GGA-PBE run on Na2ZnGeO4 (C2/m) finished: a = 10.91 angstrom, lattice parameter b = 3.027 angstrom, lattice parameter c = 5.325 angstrom, crystallographic density Dx = 4.763 g/cc, avg. NN distance rNN = 2.072 angstrom, β (conventional cell) = 100.5 deg
GGA-PBE run on hexagonal Co2P finished: heat of formation = -0.51 eV/atom; vs measured: Co2P (Pnma): formation enthalpy = -46.9 kcal/mol (298 K)